We ran r2SCAN on Mg₅AgSn₄ in P4/mmm and found that its lattice constant a is 3.357 Å, its lattice constant c is 19.90 Å, its density is 5.213 g/cm³, its mean distance to the nearest neighbour is 3.070 Å and its shortest distance between two atoms is 2.865 Å.